First-principles data

alpha-RbN₃ / HSE06 hybrid DFT / calculated smallest direct band-gap energy E_g,dir 5.60 eV
KHI₂ (I4/mcm) / HSE06 hybrid DFT / calculated smallest direct band-gap energy E_g,dir 4.83 eV
Cs₂HgCdF₆ (Fm3̄m) / r2SCAN meta-GGA / calculated smallest direct band-gap energy E_g,dir 2.45 eV
Ca2Bi4O7I2 (Cmm2) / HSE06 hybrid DFT / calculated smallest direct band-gap energy E_g,dir 2.31 eV
Hg₃Te₂Br₂ (R32) / HSE06 hybrid DFT / calculated smallest direct band-gap energy E_g,dir 2.77 eV; vs lab value: Hg3Te2Br2 (cubic, I213): band gap 2.7 eV
HoLuS₃ (R32) / r²SCAN+rVV10 (remark: 4f levels left out) / calculated smallest direct band-gap energy E_g,dir 3.13 eV
MgBe₂H₆ (C2/m) / HSE06 hybrid DFT / calculated smallest direct band-gap energy E_g,dir 3.41 eV / theoretical density 1.08 g/cm3 / energy above the convex hull of competing phases 55 meV atom⁻¹
Co₄F₁₅ (P1) / r²SCAN+U / calculated smallest direct band-gap energy E_g,dir 0.76 eV
cinnabar-type HgSe / HSE06 hybrid DFT / calculated smallest direct band-gap energy E_g,dir 1.81 eV; vs lab value: HgSe (F-43m): band gap 0.0 eV (zero-gap material)
PH₃ (P2₁3) / r²SCAN+D4 / calculated smallest direct band-gap energy E_g,dir 4.70 eV
CaLuCuS₃ (Cmcm) / HSEsol / calculated smallest direct band-gap energy E_g,dir 2.41 eV / theoretical density 5.33 g/cm3 / energy above the convex hull of competing phases -12 meV atom⁻¹
KNbS2 (P63/mmc) / HSE06+D3 / calculated smallest direct band-gap energy E_g,dir 1.71 eV / theoretical density 4.34 g/cm3 / energy above the convex hull of competing phases -50 meV atom⁻¹
NaFe(SeO₄)₂ (C2/m) / DFT (PBE) / calculated smallest direct band-gap energy E_g,dir 0.97 eV
KNaO (P4/nmm) / r²SCAN+rVV10 / calculated smallest direct band-gap energy E_g,dir 3.19 eV
NaLaYb₂O₄ (I4/mmm) / HSE06 hybrid DFT / calculated smallest direct band-gap energy E_g,dir 1.24 eV
La₄O₄Te₃I₄ (P2) / HSE06 hybrid DFT / calculated smallest direct band-gap energy E_g,dir 2.06 eV
KIO4 (I41/amd) / r2SCAN meta-GGA / calculated smallest direct band-gap energy E_g,dir 3.34 eV
Zn₃Se₃·8H₂O (P2₁) / r²SCAN+rVV10 / calculated smallest direct band-gap energy E_g,dir 2.18 eV
Tl₂PdBr₄ (P4/mmm) / HSE06 hybrid DFT / calculated smallest direct band-gap energy E_g,dir 2.04 eV
SmFeO₃ (R3c) / HSE06 hybrid DFT (remark: 4f levels left out) / calculated smallest direct band-gap energy E_g,dir 3.88 eV; vs lab value: SmFeO3 (Pnma): optical gap 2.06 eV
Ge₉As₂Te₉ (Cm) / HSE06 hybrid DFT / calculated smallest direct band-gap energy E_g,dir 0.36 eV
Na₂CdS₂ (C2/m) / HSE06 hybrid DFT / calculated smallest direct band-gap energy E_g,dir 2.96 eV
RbSrBr₃ (Pnma) / HSE06 hybrid DFT / calculated smallest direct band-gap energy E_g,dir 5.73 eV
Na₂CuN (Pbcm) / HSE06 hybrid DFT / calculated smallest direct band-gap energy E_g,dir 1.68 eV / theoretical density 3.33 g/cm3 / energy above the convex hull of competing phases 99 meV atom⁻¹